Calculated properties

SiO2 on Si(001) under 1.5% biaxial tension, Si atom (bonded to 1 O at 1.66 Å and 2 Si at 2.38 Å; 1.5 Å from the defect's centre; 0.9 Å into the Si from the interface) at an O vacancy (charge 0; 0.3 Å into the Si from the interface) in a stack
functional: HSE06 hybrid DFT
remark: one small model of the interface
intrinsic-atomic-orbital (IAO) charge of Si (ground state): 0.56 e